## CMo2 (P-3m1)
DFT (PBEsol) results
cell volume per atom: 12.3 Å3/atom

## InPd2Sr (R-3m)
r2SCAN+SOC results
cell volume per atom: 24.0 Å3/atom

## Te5Se3O18 (R3)
rVV10 results
cell volume per atom: 14.0 Å3/atom

## Pb3S2Se (C2/c), -1.6% biaxial strain in the (001) plane
r2SCAN+rVV10 results
cell volume per atom: 26.7 Å3/atom

## ZrHfCN (P-6m2)
r2SCAN meta-GGA results
cell volume per atom: 12.3 Å3/atom

## BaHOCl (P63mc)
DFT (PBEsol) results
cell volume per atom: 21.2 Å3/atom

## SiGeO4 (P21212)
DFT (PBEsol) results
cell volume per atom: 8.4 Å3/atom

## tantalum monophosphide (R3m)
r2SCAN-L results
cell volume per atom: 16.1 Å3/atom

## InGa3PAs3 (P3m1)
HSE06 hybrid DFT results
cell volume per atom: 23.6 Å3/atom

## NbRbS3 (Cmc21)
PET-OMat-S (machine-learned potential) results
cell volume per atom: 28.2 Å3/atom

## SnBe2SiAs4 (I-4)
HSE06 hybrid DFT results
cell volume per atom: 20.4 Å3/atom

## AlInPt2Mg4 (P-6m2)
PET-OMAD-S (machine-learned potential) results
cell volume per atom: 18.5 Å3/atom

## Cr3Si-type Ta3Si
TM results
cell volume per atom: 16.4 Å3/atom

## SnZn2PdBa (Imm2), at 2 GPa
HSE12s results
cell volume per atom: 23.2 Å3/atom

## ZnHfSc2N (P4/mmm)
r2SCAN meta-GGA results
cell volume per atom: 16.7 Å3/atom

## PbGe7 (P-4m2)
rMS-RPBEl results
cell volume per atom: 25.6 Å3/atom